Calculated properties

r2SCAN with HSE06 band edges run on magnesium zinc oxide (Mg2ZnO3) (Cmc21) (remark: only lower bounds) finished: p-type pinning energy E_pin(p) − E_VBM = 0.13 eV, n-type doping limit below the CBM = -0.90 eV